| Compound | Symmetry | Method | Elastic Debye temperature θ<sub>D</sub> [K] |
|---|---|---|---|
| Al3 As2 In1 P2 | No. 25 | PET-OMAD-S (machine-learned potential) | 358.0 |